LAK on r2SCAN geometries predicts that cubic ZnS (F-43m) with Ga on 3.12% of the Zn sites (8.0×10²⁰ cm⁻³) (periodic array of neutral dopants, at the undoped r2SCAN lattice, no spin-orbit coupling) (remark: not checked against measurements) has a calculated mean energy of the majority-spin impurity band in the gap (above the valence band edge) of 2.70 eV, a calculated bottom of the majority-spin impurity band in the gap (above the valence band edge) of 2.49 eV, a calculated top of the majority-spin impurity band in the gap (above the valence band edge) of 2.74 eV, a filling of the majority-spin impurity band in the gap of 100 %, a share on Ga of the majority-spin impurity band in the gap of 40 % and a share on Ga's neighbors of the majority-spin impurity band in the gap of 46 %. PW6B95-D3(BJ)//ωB97X-D3(BJ) predicts that the gas-phase ligand exchange NbH3Cp2 + SiH2Cl2 → NbH2Cp2Cl + SiH3Cl (remark: not checked against measurements) has a reaction enthalpy at 298 K of 10.9 kJ/mol. r2SCAN molecular dynamics predicts that the recoil ejection of Br from the surface of aminated monoclinic HfO2(001), with 3.8 bridging NH2 and 3.8 bridging OH per nm², then modified (NH2 replaced by Br: 2.8 per nm²) (T = 0 K, cell area A = 1.06 nm², E_recoil = 5.984 eV, outward and ⊥ surface, Br bound to 2 substrate Hf atoms, height −0.15 Å relative to the topmost atom, single trajectory) has a greatest force pulling the Br back of 1.61 eV/Å, a rise of the Br at the greatest force of 0.71 Å, an angle of its flight from the normal (as the Br comes clear) of 5 degrees, a kinetic energy of its lateral motion (as the Br comes clear) of 0.02 eV, a kinetic energy of the slab (as the Br comes clear) of 0.23 eV and a largest displacement in the slab (as the Br comes clear) of 0.78 Å. DFT-r2SCAN predicts that an O atom (bonded to 3 Ga; 3.69 Å from the defect) at an O vacancy (charge 0; the missing O was bonded to 1 In and 2 Ga; nearest metals Ga at 1.3 Å, Ga at 1.8 Å, In at 2.4 Å, Ga at 3.3 Å and Ga at 3.6 Å) in In-Ga-O in the amorphous phase (In:Ga at. ratio 1:5) (remark: such values missed their lab check; a learned potential made the glass) has a quadrupole coupling C_Q of ¹⁷O of 5.31 MHz and a field-gradient asymmetry η of 0.47. DD-PBE0 on HSE06 geometries predicts that F on O's site next to Zn on In's site in bixbyite In2O3 (Ia-3) (charge +1, spin 1/2, on the In site with 6 O at a mean 2.19 Å, about C1 symmetry, nucleus: In with 6 O at 2.17 to 2.22 Å, 2.22 Å from the atom with the most spin) (remark: the isotropic part lacks core polarization) has an isotropic ¹¹⁵In hyperfine coupling a of -72.5 MHz and an axial ¹¹⁵In hyperfine coupling b (A∥ = a + 2b) of -0.51 MHz. rev-vdW-DF2 gives atomic O coadsorbed with 5.9 preadsorbed Cl atoms per nm² on Ru(0001) (surface cell area 1.02 nm²) (remark: this method missed its lab check on clean surfaces) a formation energy (against H2O(g) and H2(g)) of -0.14 eV and a change in adsorption energy from the clean surface (positive if weaker) of 0.49 eV. harmonic transition-state theory on RPBE//rev-vdW-DF2 gives the reaction MoI4* → MoI3* + I* on Mo(110) precovered with 14.3 Al per nm² (1.12 nm² cell) (remark: may be too fast, as any rise to the separated fragments isn't counted) a log10 of the forward rate constant in s⁻¹ (200 °C) of 10.0, a log10 of the forward rate constant in s⁻¹ (300 °C) of 10.4, a log10 of the forward rate constant in s⁻¹ (400 °C) of 10.8 and a log10 of the reaction probability per collision from the gas (300 °C) of 0.0. ωB97M-V/C-PCM//B3LYP-D4 predicts that the aqueous cleavage of the Si-C bond of SiF3-CH2Si(OH)3 (a cluster model of SiC or SiCO) by water (3 further explicit waters, in pure water, associative path) (remark: this method missed its lab check) has a Gibbs energy of the reactant complex relative to the separated reactants (25 °C) of 11.3 kJ/mol, a Gibbs energy of the intermediate relative to the separated reactants (adduct, 25 °C) of 25.6 kJ/mol, a Gibbs energy of the second transition state relative to the separated reactants (Si-C breaks and 2 H transfers, 25 °C) of 164.4 kJ/mol and a Gibbs energy of the product complex relative to the separated reactants (25 °C) of -70.9 kJ/mol.